Computed values

1. Au2Cu (No. 164), (0001) face, 19.8 Å film: DFT-PBEsol specific surface energy 0.85 J m-2
2. Cu2GeTe3 (copper germanium telluride) (No. 44), (100) face, 6.4 Å film: DFT (r2SCAN) (remark: doubtful: it includes the strain energy of another functional's geometry) specific surface energy 0.37 J m-2
3. Pb3Ge2Si (No. 156), (11-20) face, 6.8 Å film: PW91 specific surface energy 0.45 J m-2
4. C38-type manganese aluminum germanide, (001) face, 5.8 Å film: DFT-PBE (remark: doubtful: it includes the strain energy of another functional's geometry) specific surface energy 1.21 J m-2
5. WMo2 (No. 69), (001) face, 6.7 Å film: PET-OMAD-S (machine-learned potential) specific surface energy 3.07 J m-2
6. MgCd2ZnO4 (No. 156), (11-20) face, 8.5 Å film: DFT (LDA) (remark: doubtful: it includes the strain energy of another functional's geometry) specific surface energy 1.15 J m-2
7. Si2P2S (No. 36), (010) face, 12.5 Å film: DFT-PBE (remark: doubtful: it includes the strain energy of another functional's geometry) specific surface energy 0.68 J m-2
8. Na2CdSnS4 (I-42m), (001) surface, 13.1 Å film: DFT-PBEsol specific surface energy 0.74 J m-2
9. wurtzite mercury telluride, (10-10) face, 4.0 Å film: DFT-PBE (remark: doubtful: it includes the strain energy of another functional's geometry) specific surface energy 0.06 J m-2
10. CuPt-ordered InGaSb2, (11-20) face, 4.5 Å film: DFT-PBE specific surface energy 0.31 J m-2
11. Sr2N (strontium subnitride) (No. 166), (11-20) face, 3.8 Å film: DFT (LDA) (remark: doubtful: it includes the strain energy of another functional's geometry) specific surface energy 0.72 J m-2
12. Ga3InN4 (No. 8), (010) face, 6.6 Å film: DFT (r2SCAN) (remark: doubtful: it includes the strain energy of another functional's geometry) specific surface energy 1.61 J m-2
13. L10 PdZn, (101) face, 13.3 Å film: DFT-PBE specific surface energy 1.15 J m-2
14. AlBN2 (No. 156), (11-20) face, 4.3 Å film: PET-MAD-S 1.6+D3(BJ) (machine-learned potential) specific surface energy 1.73 J m-2
15. TaNbC2 (R-3m), (11-20) surface, 4.8 Å film: PET-OMat-S (machine-learned potential) specific surface energy 2.97 J m-2
16. Au (gold) (No. 225), (111) face, 7.0 Å film: DFT-PBE (remark: doubtful: it includes the strain energy of another functional's geometry) specific surface energy 0.58 J m-2; vs lab value: Au (fcc, Fm-3m): mean surface energy 1.4 J/m²
17. purple plague (AuAl2), (111) face, 6.9 Å film: WC (remark: doubtful: it includes the strain energy of another functional's geometry) specific surface energy 1.17 J m-2
18. rock-salt InP (Fm-3m), (001) surface, 13.7 Å film: LDA (VWN) (remark: doubtful: it includes the strain energy of another functional's geometry) specific surface energy 0.57 J m-2; vs lab value: InP (F-43m): surface energy 0.86 J/m² ((110) face, fracture surface energy)
19. ScInN2 (No. 166), (10-10) face, 5.6 Å film: DFT-PBEsol specific surface energy 2.58 J m-2
20. Sc2AlN3 (No. 139), (001) face, 6.5 Å film: PET-OMAD-S (machine-learned potential) specific surface energy 1.08 J m-2
21. Ag (silver) (No. 225), (111) face, 4.7 Å film: rev-vdW-DF2 (remark: doubtful: it includes the strain energy of another functional's geometry) specific surface energy 0.98 J m-2; vs lab value: Ag (Fm-3m): mean surface energy 1.14 J/m² (crystal-vapour)
22. TiNiGe2 (Pmn21), (100) surface, 5.8 Å film: DFT (r2SCAN) specific surface energy 1.24 J m-2
23. Rh3Al (No. 194), (0001) face, 8.6 Å film: SevenNet-l3i5 (machine-learned potential) specific surface energy 1.69 J m-2
24. Ti2NbN3 (No. 139), (001) face, 12.8 Å film: DFT-PBEsol specific surface energy 1.63 J m-2